Computed values

1. zircon-type hafnium orthosilicate, substitutional Fe on the Hf site, charge -1, spin 5/2, about D2d symmetry, nucleus: Fe with 8 O at 2.07 to 2.32 Å, part of the defect and with the most spin: r2SCAN on HSE06 geometries (remark: transition-metal guests' couplings missed their lab check; the orbital term is left out, and may be large) isotropic ⁵⁷Fe hyperfine coupling constant A_iso -17.9 MHz, iron-57 axial hyperfine constant (A∥ − A_iso)/2 -0.20 MHz
2. hexagonal gallium(III) nitride, substitutional Sn on the Ga site paired with substitutional Fe on the Ga site, charge 0, spin 2, about Cs symmetry, nucleus: Fe with 4 N at 2.00 to 2.10 Å, part of the defect and with the most spin: DD-PBE0 on HSE06 geometries (remark: transition-metal guests' couplings missed their lab check; the orbital term is left out, and may be large) isotropic ⁵⁷Fe hyperfine coupling constant A_iso -12.9 MHz, iron-57 axial hyperfine constant (A∥ − A_iso)/2 4.96 MHz
3. diamond-cubic Ge (space group Fd-3m), Fe on Ge's site, at the measured lattice, charge -2, spin 2, about D2d symmetry, nucleus: Fe with 4 Ge at 2.40 Å, part of the defect and with the most spin: PBEsol on HSE06 geometries (remark: transition-metal guests' couplings missed their lab check; another electronic state than HSE06's; the orbital term is left out, and may be large) isotropic ⁵⁷Fe hyperfine coupling constant A_iso -3.99 MHz, iron-57 axial hyperfine constant (A∥ − A_iso)/2 3.69 MHz
4. 3C-silicon carbide (space group F-43m), substitutional Fe on the Si site, 3C polytype, charge -1, spin 5/2, about Td symmetry, nucleus: Fe with 4 C at 2.00 to 2.01 Å, part of the defect and with the most spin: HSE06 (remark: transition-metal guests' couplings missed their lab check; the orbital term is left out, and may be large) isotropic ⁵⁷Fe hyperfine coupling constant A_iso -10.6 MHz, iron-57 axial hyperfine constant (A∥ − A_iso)/2 0.00 MHz
5. cubic magnesia (MgO) (space group Fm-3m), substitutional Fe on the Mg site, charge +2, spin 2, about D4h symmetry, nucleus: Fe with 6 O at 1.90 to 2.09 Å, part of the defect and with the most spin: HSE06 (remark: transition-metal guests' couplings missed their lab check; the orbital term is left out, and may be large) isotropic ⁵⁷Fe hyperfine coupling constant A_iso -16.0 MHz, iron-57 axial hyperfine constant (A∥ − A_iso)/2 3.17 MHz